Q: What does HSE06 on r²SCAN geometries give for an O atom (neighbours Ga at 1.85 Å (which has 4 O), Ga at 1.88 Å (4 O), Zn at 2.05 Å (5 O); 2.61 Å from the defect) at interstitial H (charge -1; as H on metal; nearest metals Ga at 1.7 Å, Ga at 2.0 Å, Zn at 2.9 Å, Ga at 2.9 Å and Ga at 3.4 Å) in InGaZnO4 in a low-density amorphous state at 5.53 g/cm³ (remark: such values missed their lab check; a learned potential made the glass; usually not the lowest form at this charge; includes a lasting rearrangement of the glass)?
A: The C_Q(¹⁷O) is 4.61 MHz and the asymmetry parameter η of the electric field gradient tensor is 0.45.